Computed values

At the r2SCAN meta-GGA level, a (10-11)-oriented AlB2-type zirconium diboride surface (P6/mmm) (film thickness 10.8 Å) shows an E_vac − EF of 4.1 eV. When ZrB2 (P6/mmm) is measured, the work function is 3.67 eV (extrapolated to 0 K; increases linearly with temperature, thermionic emission).